Li2TlGaS4 (I-4)
functional: PET-OMAD-S+D3(BJ) (machine-learned potential)
enthalpy of formation: -0.93 eV atom⁻¹

TaCu3 (No. 221), lattice fixed to that of TaCo3
functional: LAK
density of states within about 0.2 eV of the Fermi energy: 1.234 states/eV per atom
Fermi-surface average of vF: 2.664 10⁵ m/s

ordered Mg0.5Cd0.5Cu (No. 225)
functional: DFT-LDA
lowest optical-branch frequency at the BZ center (negative for an imaginary mode): 120.4 cm^-1

SiZrCN (No. 160)
functional: DFT-LDA
density of states within about 0.2 eV of the Fermi energy: 0.288 states/eV per atom
Fermi-surface average of vF: 5.893 10⁵ m/s

RhNi3 (No. 139)
functional: AM05
net magnetic moment μ: 0.67 Bohr magnetons per atom

KAlSi (P-6m2)
functional: DFT (r2SCAN)
enthalpy of formation: -0.10 eV atom⁻¹

MgTaRh2 (Fm-3m)
functional: CHGNet 0.3.0 (machine-learned potential)
lowest optical-branch frequency at the BZ center (negative for an imaginary mode): 82.61 cm^-1

Cu3Au-type PtNi3, ε_biax = -1% in the (110) plane
functional: DFT (PBEsol)
remark: without LO-TO splitting
maximum zone-center phonon frequency (no LO-TO splitting): 277 cm^-1